Calculated properties

Ir₃HfLa₄O₁₄ in No. 166 was studied in r2SCAN, where its maximum local magnetic moment equals 0.44 μ_B, its μ0M equals 0.00 T, its magnitude of the spin polarisation P at the Fermi energy equals 0.00 % and its magnetic energy difference ΔE = E_other − EFM (lowest-energy other order) equals -6 meV per magnetic atom.

Within r2SCAN, In₂Ta₃C₂ in No. 166 is found to have a calculated density of 12.26 g/cm³, an E_coh per atom of 6.72 eV per atom and a density of states at the Fermi level of 0.297 per eV per atom.

Within HSE06, ordered Hg₀.₅Zn₀.₅SnP₂ in No. 82 is found to have a formation energy per atom of -0.14 eV per atom.

BiSrO₃ in No. 12 was studied in r2SCAN, where its calculated density equals 7.33 g/cm³, its E_hull (compound itself excluded from the hull) equals 19 meV/atom and its E_coh per atom equals 4.50 eV per atom.

Within r2SCANh, In₅Bi₃O₁₂ in No. 110 (non-spin-polarized) is found to have a formation energy per atom of -1.52 eV per atom.

Within r2SCAN, TlCoRhO4 in Pmmn is found to have an atomic volume of 13.6 A^3/atom.

WMoO6 in P21/c was studied in r2SCAN+U, where its calculated density equals 5.83 g/cm³ and its E_hull (compound itself excluded from the hull) equals 4 meV/atom.

The V_Sn⁰ defect in Sn₇PbSr₈K₈HCl₃₈F in No. 1 (Sn-rich) was studied in r2SCAN+rVV10, where its energy of formation equals 0.16 eV.

RuCoTe₄ in No. 14 was studied in r2SCAN, where its formation energy per atom equals -0.24 eV per atom.

Within r2SCAN, ordered MgTe₀.₅S₀.₅(102) in No. 122 is found to have a specific surface energy of 0.48 J/m^2.

Within r2SCAN+rVV10, ordered In₀.₅Al₀.₅S in No. 186 is found to have an atomic volume of 23.8 A^3/atom.

Within HSE06, BeGa2SiAs4 in I-4 is found to have a calculated energy gap of 1.69 eV.

Within r2SCAN+rVV10, Bi₃NaSe₅ in No. 12 is found to have a shear modulus of elasticity of 19 GPa and a modulus of elasticity in tension of 49 GPa.

Zr₂RbN₃ in No. 139 was studied in HSE06, where its atomic volume equals 15.9 A^3/atom.

Zr₄C₃O₂(0001) in No. 166 was studied in r2SCAN, where its work function Φ equals 4.99 eV.

Al₂Co₄Be₂O₁₁ in No. 15 was studied in PBEsol, where its atomic volume equals 8.5 A^3/atom.

V₂O₅ in No. 164 was studied in r2SCAN, where its shear modulus of elasticity equals 15 GPa and its modulus of elasticity in tension equals 40 GPa.

MgGa2GeP4 in I-4 was studied in HSE06, where its calculated energy gap equals 1.65 eV.

Sn₃Na₂O₇(001) in No. 2 was studied in r2SCAN, where its ionization energy equals 4.92 eV.

Within r2SCAN+rVV10, Al₆BeLi₄SiO₈N₄ in No. 31 is found to have a formation energy per atom of -2.49 eV per atom.

Cu3PSe2S2 in Pmn21 was studied in a fit to the RPA's screening (on r2SCAN's bands), where its inverse screening length equals 1.28 Å⁻¹.

Zr₃Si₂ in No. 127 was studied in r2SCAN, where its K0 equals 137 GPa.

Ti₆Mg₂Ba₂Li₆O₁₉ in No. 148 was studied in r2SCAN+U, where its formation energy per atom equals -2.99 eV per atom.

Ge2Se3S in I212121 was studied in r2SCAN+rVV10, where its atomic volume equals 25.4 A^3/atom.